Calculated properties

[LAK on r2SCAN geometries] a-In–Ga–Zn–O with cation ratio In:Ga:Zn = 1:3:6, O atom (neighbours Zn at 1.97 Å (which has 4 O), Zn at 1.98 Å (3 O), Zn at 2.03 Å (4 O), In at 2.14 Å (3 O); 3.14 Å from the defect) at an O vacancy holding one H (charge 0; as H on metal; the missing O was bonded to 4 Zn; nearest metals Zn at 1.8 Å, Zn at 2.2 Å, Zn at 2.8 Å, Zn at 2.9 Å and In at 3.4 Å) (remark: not checked against measurements; a learned potential made the glass; it may ionize in a larger cell; this form is never the stable one in HSE06): ¹⁷O isotropic hyperfine coupling constant = -121 MHz, principal value of A(¹⁷O) with the smallest magnitude = -106 MHz, intermediate-magnitude ¹⁷O A-tensor principal component = -106 MHz, principal value of A(¹⁷O) with the largest magnitude = -150 MHz
[DFT-LDA] 8-formula-unit perovskite BaZrO3 cell containing 1 Al in place of Zr and 1 H on interstitial sites, lowest arrangement found, stress-free, space group P1, pseudocubic axes a ≤ b ≤ c (remark: not checked against measurements; functionals disagree on whether it's polar; includes local shifts around the defects): average polar displacement of Zr along a = 0.010 Å, mean polar off-centring of zirconium along the b axis = 0.001 Å, mean polar off-centring of zirconium along the c axis = 0.032 Å
[DD-PBE0 on HSE06 geometries] sapphire (alumina), Si_Al-N_O pair, charge +1, spin 1/2, about C1 symmetry, nucleus: Si with 5 O at 1.77 to 1.91 Å and 1 N at 1.80 Å, part of the defect, 1.8 Å from the atom with the most spin (remark: the isotropic part lacks core polarization): isotropic ²⁹Si hyperfine parameter A_iso = 35.6 MHz, A_dip(²⁹Si) (A∥ = A_iso + 2A_dip) = -0.30 MHz
[r2SCAN+rVV10] single antimony atom on the (100) face of rhodium (remark: the program warned about an electronic state): closest Rh separation at the energetically most favourable adsorption site = 2.63 Å, adatom z coordinate at its ground-state site, with the clean surface's topmost atom at z = 0 = 1.82 Å, Bader charge in the ground-state adsorption site = 0.39 e, magnitude of the Hirshfeld atomic spin population N↑ − N↓ of the adatom at the minimum-energy site = 0.00 μB